Simulation summary

Formula  Symmetry  Method  Volume [Å³/atom]
Pa15ZrN16  Im-3m  DFT-r2SCAN  14.9
Ba2VO4  No. 14  r2SCAN+U+rVV10  17.0
NbVO5  P4/nmm  DFT-r2SCAN  13.4
ZrCoCu  No. 74  DFT-r2SCAN  14.4
CaGdMg2  No. 123  r2SCAN+rVV10  29.4
TiWSi  No. 189  DFT-r2SCAN  15.0
ZnBeGe2N4  No. 82  r2SCAN+rVV10  10.2
Zr2GaN  No. 194  DFT-HSE06  16.0